First-principles data

Task: estimate the ωB97M-V/SMD//B3LYP-D4 result for Si–Si bond scission by OH⁻ in water for the silicon model cluster Si(SiH3)2(OH)–SiH3 (4 additional explicit water molecules, 1 M etchant, associative mechanism) (remark: this method missed its lab check).
Answer: Gibbs energy of activation at 25 °C taken as the largest increase from the reactants or any preceding minimum 38.9 kJ/mol, log10 k (Eyring, per bond, k in s⁻¹, 25 °C, 1 M etchant) 6.0 and common logarithm of the per-bond second-order rate constant k_2 in L mol⁻¹ s⁻¹ (Eyring theory, 25 °C, infinite dilution) 8.6